| crystal | space group | theory | N(E) within ~0.2 eV of EF [states/eV per atom] |
|---|---|---|---|
| tetragonal TaZrCo4Mo2 | P-4m2, #115 | GGA-PBEsol | 0.975 |